Calculated properties

At the DFT (PBEsol) level, ruthenium as a solute on the (110) face of Mo (molybdenum) (Im-3m) (surface: vicinal (5 4 -1) (no reconstruction), step-edge direction: [1-11], terrace width: 11.5 Å, coverage: 1 Ru per 8.1 Å of step) (remark: not checked against measurements) shows a step binding energy (most stable step site vs. most stable terrace site, positive if the step is favored) of 0.18 eV, a step energy change Δβ per unit length (Ru moved from terrace to step) of -22 meV/Å, a log10 enrichment factor of the preferred step site over the preferred terrace site from dilute-limit Boltzmann statistics at 25 °C of 3.0, a log10 enrichment factor of the preferred step site over the preferred terrace site from dilute-limit Boltzmann statistics at 200 °C of 1.9 and a log10 enrichment factor of the preferred step site over the preferred terrace site from dilute-limit Boltzmann statistics at 400 °C of 1.3.

At the RPBE on rescaled PBEsol geometries level, atomic O_ads on the (0001) face of Ru (ruthenium) (P63/mmc) (one O atom for each 8.1 Å of step, square-microfaceted close-packed A step, on a non-reconstructed (01-19) vicinal face whose terraces average 10.5 Å across and are bounded alternately by A and B steps) (remark: not checked against measurements; the binding is too near zero to tell its sign) shows a step binding energy (most stable step site vs. most stable terrace site, positive if the step is favored) of 0.03 eV, a step energy change Δβ per unit length (O moved from terrace to step) of -4 meV/Å, a log10 enrichment factor of the preferred step site over the preferred terrace site from dilute-limit Boltzmann statistics at 25 °C of 0.5, a log10 enrichment factor of the preferred step site over the preferred terrace site from dilute-limit Boltzmann statistics at 200 °C of 0.3 and a log10 enrichment factor of the preferred step site over the preferred terrace site from dilute-limit Boltzmann statistics at 400 °C of 0.2.

At the r2SCAN+rVV10 on rescaled PBEsol geometries level, cadmium as a solute on the (111) face of Ni (nickel) (Fm-3m) (cadmium coverage of one atom per 7.3 Å of step, on unreconstructed vicinal (332) with terraces of width 11.3 Å and close-packed B steps exposing triangular microfacets) (remark: not checked against measurements) shows a step binding energy (most stable step site vs. most stable terrace site, positive if the step is favored) of 0.40 eV, a step energy change Δβ per unit length (Cd moved from terrace to step) of -55 meV/Å, a log10 enrichment factor of the preferred step site over the preferred terrace site from dilute-limit Boltzmann statistics at 25 °C of 6.8, a log10 enrichment factor of the preferred step site over the preferred terrace site from dilute-limit Boltzmann statistics at 200 °C of 4.3 and a log10 enrichment factor of the preferred step site over the preferred terrace site from dilute-limit Boltzmann statistics at 400 °C of 3.0.

According to DFT (PBEsol), indium as a solute on the (111) face of Pd (palladium) (Fm-3m) (close-packed A step (square microfacet), unreconstructed vicinal (557) surface, terrace width 13.4 Å, one In per 8.2 Å of step length) (remark: not checked against measurements; the binding is too near zero to tell its sign) has a step binding energy (most stable step site vs. most stable terrace site, positive if the step is favored) of 0.03 eV, a step energy change Δβ per unit length (In moved from terrace to step) of -4 meV/Å, a log10 enrichment factor of the preferred step site over the preferred terrace site from dilute-limit Boltzmann statistics at 25 °C of 0.5, a log10 enrichment factor of the preferred step site over the preferred terrace site from dilute-limit Boltzmann statistics at 200 °C of 0.3 and a log10 enrichment factor of the preferred step site over the preferred terrace site from dilute-limit Boltzmann statistics at 400 °C of 0.2.